Simulation summary

PBEsol run on In2Ti3Ta3 (space group I4mm) finished: density of states within about 0.4 eV of the Fermi level = 1.026 states/eV per atom, shear modulus (Hill average) = 51.37 GPa, Young's modulus (Hill average) = 137.0 GPa, highest zone-centre vibration of the computed cell = 249.9 cm⁻¹, energy of mixing from Ti3In and Ta3In in the P4/mmm structure = 77.72 meV/atom, Poisson's ratio (Hill average) = 0.333
LDA run on TiNb2Ta2C5 (space group C2/m) finished: density of states within about 0.4 eV of the Fermi level = 0.328 states/eV per atom
PBEsol run on RhIrLaSb2 (space group P4/nmm), neutral antisite Sb on the Rh sublattice (SbRh), periodic cell with 30 atoms finished: density of states within about 0.4 eV of the Fermi level = 0.490 states/eV per atom
r²SCAN+SOC run on La6GeSe5 (space group C2/m), substitutional I on the Se site (ISe) (site 3 of 3), 1 out of 15 finished: density of states within about 0.4 eV of the Fermi level = 0.517 states/eV per atom
HISS run on Mo4W3 (space group I4/mmm), neutral vacancy on the Mo sublattice (VMo) (site 2 of 2), periodic cell with 35 atoms finished: density of states within about 0.4 eV of the Fermi level = 0.399 states/eV per atom
r2SCAN run on AgNiTi (space group I4mm) finished: density of states within about 0.4 eV of the Fermi level = 0.441 states/eV per atom
r2SCAN run on BaSi2 (space group R-3m), substitutional Ga on the Si site (GaSi) (site 2 of 2), 1 out of 16 finished: density of states within about 0.4 eV of the Fermi level = 0.328 states/eV per atom
r²SCAN+rVV10 run on CrFe2GaC (space group P4/mmm), neutral C vacancy, 30-atom cell finished: density of states within about 0.4 eV of the Fermi level = 0.666 states/eV per atom, spin polarisation near the Fermi level = -28.67 %, net spin moment of the cell = 39.65 μB, largest spin moment on one atom = 2.533 μB